First-principles data

LiInBr2I2 in P2/m, sheet, 1 layer by DFT (LDA) → calculated smallest direct gap 1.603 eV
ScAlN2 in R3m, neutral F interstitial, 28-atom cell by PW91 → net spin moment of the cell 1 μB, largest spin moment on one atom 0.138 μB